First-principles data

With DFT-HSE06, we obtain for La2GeI2 in P-3m1 a computed least direct gap of 0.74 eV.